Calculated properties

third transition state in the aqueous cleavage of the Si-O bond of Si(OH)3-OAl(OH)2(H2O) (a cluster model of a silicate of Al) by water (helped by H3PO4), 3 further explicit waters, etchant at 1 mol/L, associative path; at this point: Si-O breaks | ωB97M-V/SMD//B3LYP-D4 | Wiberg bond order (WBO) of the silicon–oxygen bond to the leaving group: 0.24 | charge of the central Si in Knizia's intrinsic atomic orbital scheme: 1.90 e | q_IAO(leaving O): -0.90 e
first transition state in the aqueous cleavage of the Si-O bond of SiF3-OAl(OH)2(H2O) (a cluster model of a silicate of Al) by OH⁻, 3 further explicit waters, etchant at 1 mol/L, associative path; at this point: Si-O forms | ωB97M-V/SMD//B3LYP-D4 | Wiberg bond order (WBO) of the silicon–oxygen bond to the leaving group: 0.89 | charge of the central Si in Knizia's intrinsic atomic orbital scheme: 2.07 e | q_IAO(leaving O): -1.06 e | Wiberg bond index (WBI) for the incipient Si–O bond: 0.12
the first transition state in the aqueous cleavage of the Si-O bond of Si(CH=CH2)(CH3)2-OSiH3 (a cluster model of a silylated oxide or low-k film) by OH⁻, 3 further explicit waters, etchant at 1 mol/L, associative path; at this point: Si-O forms | ωB97M-V/SMD//B3LYP-D4 | Wiberg bond order (WBO) of the silicon–oxygen bond to the leaving group: 0.60 | charge of the central Si in Knizia's intrinsic atomic orbital scheme: 1.52 e | q_IAO(leaving O): -1.03 e | Wiberg bond index (WBI) for the incipient Si–O bond: 0.16
first intermediate in the aqueous cleavage of the Si-O bond of SiF3-OAl(OH)2(H2O) (a cluster model of a silicate of Al) by F⁻, 3 further explicit waters, etchant at 1 mol/L, associative path; at this point: adduct | ωB97M-V/SMD//B3LYP-D4 | Wiberg bond order (WBO) of the silicon–oxygen bond to the leaving group: 0.78 | charge of the central Si in Knizia's intrinsic atomic orbital scheme: 2.03 e | q_IAO(leaving O): -1.08 e
the third transition state in the aqueous cleavage of the Si-O bond of Si(OSiH3)2(OH)-OH (a cluster model of SiO2) by F⁻ with NH4⁺, 3 further explicit waters, etchant at 1 mol/L, its parts already together, associative path; at this point: Si-O breaks and H transfer | ωB97M-V/SMD//B3LYP-D4 | Wiberg bond order (WBO) of the silicon–oxygen bond to the leaving group: 0.24 | charge of the central Si in Knizia's intrinsic atomic orbital scheme: 1.93 e | q_IAO(leaving O): -0.73 e
second intermediate in the aqueous cleavage of the Si-O bond of Si(NH2)3-OSiH3 (a cluster model of silicon oxynitride) by HO2⁻ (keeping its O-O bond), 3 further explicit waters, etchant at 1 mol/L, associative path; at this point: adduct | ωB97M-V/SMD//B3LYP-D4 | Wiberg bond order (WBO) of the silicon–oxygen bond to the leaving group: 0.55 | charge of the central Si in Knizia's intrinsic atomic orbital scheme: 1.75 e | q_IAO(leaving O): -1.04 e
first transition state in the aqueous cleavage of the Si-O bond of Si(C6H5)(OH)2-OSiH3 (a cluster model of a low-k film or a silane's monolayer) by OH⁻, 3 further explicit waters, etchant at 1 mol/L, associative path; at this point: Si-O forms | ωB97M-V/SMD//B3LYP-D4 | Wiberg bond order (WBO) of the silicon–oxygen bond to the leaving group: 0.64 | charge of the central Si in Knizia's intrinsic atomic orbital scheme: 1.80 e | q_IAO(leaving O): -1.02 e | Wiberg bond index (WBI) for the incipient Si–O bond: 0.20
TS2 of the aqueous Si(OH)2F-OSiH3 + F⁻ reaction (Si–O cleavage, cluster model of SiO2), 2 further explicit waters, etchant at 1 mol/L, associative path; at this point: Si-O breaks | ωB97M-V/SMD//B3LYP-D4 | Wiberg bond order (WBO) of the silicon–oxygen bond to the leaving group: 0.14 | charge of the central Si in Knizia's intrinsic atomic orbital scheme: 2.02 e | q_IAO(leaving O): -1.05 e